When Sr2TiMnO6 (P4/mmm) is calculated with DFT (PBE) (remark: not the ground state), the largest on-site spin moment is 2.589 μ_B.
When ordered PdNiSi₀.₅Ge₁.₅ (No. 6) (+2.4% biaxial strain in the (001) plane) is calculated with MACE-MPA-0 (machine-learned potential), the strain energy is 8.032 meV per atom and the average of the two in-plane principal stresses (tension taken as positive) is 3.511 GPa.
When WGeSi (No. 72) (-1.2% uniaxial strain along [010]) is calculated with r2SCAN meta-GGA, the density of states within about 0.4 eV of the Fermi energy is 0.157 states/eV per atom, the strain energy is 2.912 meV per atom and the applied uniaxial stress (σ > 0 for tension) is -5.366 GPa.
When BaPbHf₂O₆ (No. 123) is calculated with DFT (PBEsol), the computed band gap is 3.35 eV.
When Cr₃Ge (No. 221) is calculated with PBEsol+SOC, the density of states within about 0.2 eV of the Fermi energy is 1.413 states/eV per atom and the mean Fermi velocity ⟨v_F⟩ is 2.320 10⁵ m/s.
We ran PET-OMat-S+D3(BJ) (machine-learned potential) on ordered Hf₀.₇₅Zr₀.₂₅SSe (No. 156) (+1.6% biaxial strain in the (0001) plane) and found that its strain energy is 5.376 meV per atom and its average of the two in-plane principal stresses (tension taken as positive) is 2.242 GPa.
We ran r2SCAN meta-GGA on a two-dimensional structure of ScAsSe₂Te (remark: doubtful) and found that its valence band maximum below the vacuum level is 6.65 eV.
We ran DFT (PBEsol) on SiWO₅ (No. 6) and found that its ρ is 5.117 g/cc, its average nearest-neighbor distance is 1.740 Å, its a-axis length is 5.004 Å, its b is 3.259 Å, its c-axis lattice parameter is 6.282 Å and its conventional unit-cell parameter β is 112.4 degrees.
When a two-dimensional structure of MoSSe (+1.6% uniaxial strain in its plane, at right angles to a shortest lattice vector, other dimensions held) is calculated with DFT-LDA (remark: doubtful), the directionally averaged hole effective mass (harmonic mean) is 0.634 m₀.
When a sheet of MoS2 (+0.5% biaxial strain in its plane) is calculated with r²SCAN+rVV10, the work function is 5.96 eV.
We ran GFN1-xTB (tight binding) on W3NbS4Se4 (P-6m2) and found that its density of states within about 0.4 eV of the Fermi energy is 0.323 states/eV per atom.
When a two-dimensional structure of SbVSe₄ (-0.8% uniaxial strain in its plane, at right angles to a shortest lattice vector) is calculated with DFT (PBEsol), the density of states within about 0.2 eV of the Fermi energy is 0.508 states/eV per atom, the largest on-site spin moment is 0.220 μ_B, the strain energy is 0.181 meV per atom and the in-plane uniaxial stress (+ tensile, − compressive) is -0.403 N/m.